r2SCAN+rVV10//rev-vdW-DF2 predicts that the cleavage of SiH2Cl2* into SiH2Cl* and Cl* on the (100) face of Co/Si-terminated CoSi predosed with 1.3 iPr-amd per square nanometre (1.56 nm² cell, iPr-amd: N,N'-diisopropylacetamidinate) (remark: the same calculation in rev-vdW-DF2 missed its lab check on clean surfaces' barriers; it may split as it lands; the barrier may be too high, as the path starts above the reactants' lowest state; the slab's lower magnetic state isn't used) has a forward barrier Ea,fwd, referenced to the adsorbed reactant of 0.58 eV. r2SCAN+rVV10 gives an unsupported (101) nanosheet comprising 12 cationic layers of orthorhombic Pca21-ZrO2 (polarization along the c axis, (1×2) surface cell, 1 O²⁻ added to the positive side and 1 removed from the negative side per 74 Å²) (remark: not checked against measurements; rough, as the bare film leaves this phase) an energy change relative to the bare film per pair of surface charges added (negative = favorable) of 0.470 eV. HSE06 ΔSCF on r2SCAN+rVV10 geometries gives a Cl atom (in AlCl2; bonded to Al; Cl-Al 2.16 Å) of reacted AlCl3 (split into AlCl2 (on F and O) and Cl (on Zn)) on fluorinated wurtzite ZnO(10-10), with 11.9 F per nm² (coverage 0.75 per nm²) (remark: not checked against measurements; the surface is metastable, as it has a lower form; other products may be lower) a Cl 2p3/2 binding energy shift relative to Cl bonded to Al in gas-phase AlCl3 of -0.78 eV. r2SCAN+rVV10 predicts that the band of the C-C stretch of CH bonded to two C and Hf (mixed with the bend of CH bonded to two C and Hf; C-C stretch of CH3 bonded to C; the higher in wavenumber of 2 such; one mode per cell) at the reacting site after the step O-H* + Hf(MeCp)2Me(OMe) → O-Hf(MeCp)Me(OMe)* + MeCpH on OH-terminated α-cristobalite SiO2(101) with 4.9 single Si-OH groups per nm² (in-plane cell area of 1.6 nm²) (remark: the product may have lower forms) has a mean bond length ⟨r⟩ of the stretching bonds of 1.417 Å, a Cartesian force constant of the bonded pair projected onto the bond axis of 28.3 eV/Å² and an assigned motion's contribution to the vibrational band of 41 %. r2SCAN molecular dynamics gives one impact of a neutral 50 eV Ar atom on (100)-oriented Si slab with a 2×1 reconstruction and every dimer atom singly terminated by Br (incident at 30° from the normal, on a line that passes 1.73 Å from Br 2.1 Å above the top and 1.54 Å from Si 1.2 Å below the top, slab at 0 K, depths below the host's highest atom, negative above it) (remark: one trajectory, not a mean) a kinetic energy of the projectile at t = 0.8 fs of 50.04 eV, a kinetic energy of the projectile at t = 5 fs of 49.98 eV, a kinetic energy of the projectile at t = 9.2 fs of 49.46 eV, a kinetic energy of the projectile at t = 13.4 fs of 47.16 eV, a kinetic energy of the projectile at t = 17.8 fs of 41.50 eV and a kinetic energy of the projectile at t = 22.6 fs of 36.03 eV. ωB97X-D3(BJ) predicts that an intermediate in the gas-phase exchange of ligands between Ta(CH3O)5 and SiH2Cl2 to give Ta(CH3O)4Cl and SiH2ClOCH3 (in the singlet state, with the new bonds and those yet to be cleaved) has a Si-O internuclear distance for the bond formed in going from reactants to products of 1.87 Å and a Si-O MBO (bond formed on reaction) of 0.58. r2SCAN+rVV10 gives a gain peak (mostly the antisymmetric deformation of CH3 bonded to N; the lower in wavenumber of 2 such) in the infrared difference spectrum (after less before, reacting groups only, field normal to the surface, 20 cm-1 line width) of the step Hf(NMe2)4 → Hf(NMe2)3* + NMe2* on bare (111)-oriented Ir (in-plane cell area of 1.0 nm²) (remark: such values missed their lab check in r2SCAN+rVV10; the product may have lower forms) a harmonic normal-mode frequency of 1422 1/cm. HSE predicts that N on O's site next to Na on Mg's site in MgO (Fm-3m) (charge -1, spin 1/2, about C4v symmetry, nucleus: O with 6 Mg at 2.09 to 2.14 Å, 2.94 Å from the atom with the most spin, mean of 4 alike) has a principal component of A(¹⁷O) with the smallest absolute value of -1.72 MHz, a ¹⁷O principal hyperfine coupling constant (middle by magnitude) of -1.74 MHz, a largest-magnitude principal value of the ¹⁷O hyperfine tensor of -11.0 MHz and a core-polarisation term of the isotropic ¹⁷O HFCC of 2.28 MHz. HSE06 ΔSCF on r2SCAN geometries gives a Zn atom (neighbours O at 1.96, 2.01 and 2.03 Å; H at 1.68 Å; nearest metal In at 3.09 Å; 1.68 Å from the defect) at an O vacancy holding one H (charge -1; as H on metal; the missing O was bonded to 2 In and 2 Zn; nearest metals Zn at 1.9 Å, In at 2.2 Å, In at 2.3 Å, Zn at 2.3 Å and Zn at 3.0 Å) in amorphous In-Ga-Zn oxide (In:Ga:Zn = 3:1:1) (remark: not checked against measurements; a learned potential made the glass; it may ionize in a larger cell; metals trap two of the electrons, and in HSE06 such forms are almost never as stable as charge +1; without the cell's charged background, about 0.2 eV higher per unit of positive charge) a Zn 2p core-level shift (CLS) from the mean Zn binding energy in the pristine film of -0.08 eV. r²SCAN gives a substitutional Al impurity at the Y site complexed with a substitutional Si impurity at the Y site in cubic yttrium oxide (Ia-3, cubic) (charge -1, on the Y site with 6 O at 2.28 Å and the Y site with 6 O at 2.25 to 2.33 Å, atom: O with 1 Al at 1.79 Å and 2 Y at 2.26 to 2.40 Å, 1.8 Å from the defect) a QTAIM atomic charge of O in the ground state of -1.56 e and a change in O Bader charge relative to the perfect crystal of -0.09 e. r²SCAN gives an Al vacancy complexed with an As vacancy in zincblende aluminum arsenide (in the q = 0 charge state) a 2-atom average of the As net atomic charge (Bader) at 5.1 Å from the defect center of -2.00 e. r²SCAN gives O trapped at a vacancy of Ru in RuTi (Pm-3m) (remark: not checked against measurements) a log10 of the vacancy-to-host-atom ratio at which half of the oxygen is trapped at 100 °C of -34.7, a log10 of the vacancy-to-host-atom ratio at which half of the oxygen is trapped at 400 °C of -19.4 and a log10 of the vacancy-to-host-atom ratio at which half of the oxygen is trapped at 800 °C of -12.3. binary-encounter-Bethe (BEB) theory on Hartree-Fock orbitals with an ωB97M-V threshold gives gaseous NO2 (name: nitrogen dioxide) (remark: not checked against measurements) a total electron-impact ionization cross section at 12 eV of 0.0136 Å², a total electron-impact ionization cross section at 15 eV of 0.147 Å² and a total electron-impact ionization cross section at 20 eV of 0.602 Å². r²SCAN predicts that an O atom (bonded to 1 In, 1 Ga and 1 Zn at 1.85 to 2.14 Å) in amorphous InGaZnO_x (In/Ga/Zn molar ratio 5/1/6) (undefected host, quenched structure no. 7) (remark: such values missed their lab check; a learned potential made the glass) has a ¹⁷O quadrupole coupling constant (C_Q) of 4.41 MHz and an asymmetry parameter η of the electric field gradient tensor of 0.48. HSE gives Si on C's site near the interface of nitrided SiO2 on the polar faces of 4H-SiC (0.4 Å into the 4H-SiC from interface 2, the C face, (000-1), of 4H-SiC against nitrided SiO2, at a site bonded to 1 O + 3 Si) (remark: one site in one model; a charge may be bound only by the small cell) a net spin moment, q = -1 of 1 μ_B, a d(Si–O), shortest bond of the Si atom, q = -1 of 1.620 Å, an IAO atomic charge of Si for the defect in charge state -1 of 0.41 e and a max. Hirshfeld spin per atom (Si, q = -1) of 0.16 μ_B. r²SCAN gives an O atom (bonded to 2 Ga and 1 Zn; 2.71 Å from the defect) at an O vacancy holding one H (charge -1; as H on metal; the missing O was bonded to 1 Ga and 3 Zn; nearest metals Zn at 1.7 Å, Zn at 1.9 Å, Ga at 2.2 Å, Zn at 2.6 Å and Ga at 3.2 Å) in amorphous Ga-Zn oxide (Ga:Zn = 1:1) (remark: such values missed their lab check; a learned potential made the glass; metals trap two of the electrons) a ¹⁷O quadrupole coupling constant (C_Q) of 5.33 MHz and an asymmetry parameter η of the electric field gradient tensor of 0.47. harmonic transition-state theory on RPBE//rev-vdW-DF2 predicts that chlorine-assisted abstraction NH3* + Cl* → NH2* + HCl* on Mo(321) precovered with 7.2 Cl per nm² (in-plane cell area 1.11 nm²) (remark: the barrier may be too high, as the path starts above the reactants' lowest state; the layer rearranges into a higher form than its reference, and a lower one may exist) has a lg(kf/s⁻¹) at 200 °C, site-normalised, unit coverages of -9.3, a lg(kf/s⁻¹) at 300 °C, site-normalised, unit coverages of -5.5, a lg(kf/s⁻¹) at 400 °C, site-normalised, unit coverages of -2.8 and a log10(k_rev/s⁻¹) at 300 °C, per site at unit coverages of 2.0. rev-vdW-DF2 gives solid Cr(C6H6FN)(CO)3 (C6H6FN has SMILES Nc1ccc(F)cc1) (molecular solid, orthorhombic Pnma, 4 formula units per unit cell) (remark: this method missed its lab check on differences between like compounds) a zero-point energy change on sublimation of -5.2 kJ mol⁻¹. ωB97X-D3(BJ) predicts that the protonolysis reaction PtF6(g) + N2H4(g) → Pt(NH2NH)F5(g) + HF(g) (remark: a species has a lower, rearranged form) has a ΔSr(T = 298 K, P = 1 bar) of 16.0 J/(mol K) and a reaction zero-point energy change ΔE_ZPE of -11.0 kJ mol⁻¹. r²SCAN gives Sn on Ga's site next to W on In's site in InGaZnO4 (P2/m) (with its cations ordered, on the In site with 6 O neighbours at a mean 2.19 Å, net spin 1 μB at charge +3 and 2 μB at charge +2) (remark: the same atoms are lower as another defect; the pair isn't bound at some charges; such energies were too low in their lab check) an optical ionization energy (vertical) for electron detrapping from charge +2 of 1.15 eV and a classical (Franck-Condon) emission energy for radiative hole capture at charge +2 of 0.64 eV. LAK on r2SCAN geometries gives an H atom (of a hydroxyl; nearest O at 0.976 and 2.02 Å; its O has Zn at 1.97 Å (which has 4 O), Zn at 2.08 Å (5 O), Zn at 2.21 Å (5 O)) at interstitial H (charge +1; as a hydroxyl; nearest metals Zn at 2.4 Å, Zn at 2.5 Å, Zn at 2.5 Å, Zn at 2.7 Å and In at 3.2 Å) in amorphous In-Ga-Zn oxide (In:Ga:Zn = 1:1:4) (remark: such values missed their lab check, which had only other elements; a learned potential made the glass) a ²H quadrupolar coupling constant (C_Q) of 0.263 MHz and an asymmetry parameter η of the electric field gradient tensor of 0.03. r2SCAN+rVV10 predicts that Ge(111), with one Cl on each top Ge atom, after adsorbing 1.6 O per nm² (1.25 nm² cell) (remark: a rebuilt layer, which a real surface needn't reach; this method missed its lab check on level shifts) has a modification-induced vacuum level shift, measured against the potential deep inside the slab of 0.10 eV. transition-state theory on r2SCAN+rVV10 predicts that the reaction Si-C + CH3OH → Si-OCH3 + H-C of one molecule with one Si-C bond in SiOCN glass (H atomic fraction 11%, model stoichiometry Si40O40N18C10H14) (one 1.98 Å Si–C bond selected for low transition-state and low product energies, attacked Si with 2 O, 1 N and 1 C neighbours, leaving C with 2 H and 2 Si neighbours at 97°, 109° and 140° to the bond) (remark: not checked against measurements; the glass is a bond-switching model; no tunnelling or back reaction) has a log10 prefactor (s⁻¹, incl. ZPE term, 900 °C) of 14.0. PBEsol on HSE06 geometries gives a substitutional Ti impurity at the La site in hexagonal lanthanum oxide (P-3m1, trigonal) (charge 0, spin 1/2, about Cs symmetry, nucleus: O with 1 Ti at 1.98 Å and 3 La at 2.36 to 2.37 Å, 1.98 Å from the atom with the most spin) an isotropic part of the ¹⁷O hyperfine tensor of 1.50 MHz, an axial component of the ¹⁷O hyperfine tensor, (A∥ − A_iso)/2 of -6.89 MHz and a spin density integrated over the atom's Voronoi cell of 0.046 electrons.